Calculated properties

AgCoF₆ (P1̄), temperature: 550 by r²SCAN+U (remark: without scattering by spins) => lattice thermal conductivity in its best direction at 550 K by the Boltzmann equation in r2SCAN+U 3.02 W/(m K), mean lattice thermal conductivity with one isotope of each element at 550 K by the Boltzmann equation in r2SCAN+U 2.09 W/(m K), lattice thermal conductivity along a at 550 K by the Boltzmann equation in r2SCAN+U 2.30 W/(m K), lattice thermal conductivity along b at 550 K by the Boltzmann equation in r2SCAN+U 1.61 W/(m K), lattice thermal conductivity along c at 550 K by the Boltzmann equation in r2SCAN+U 3.00 W/(m K)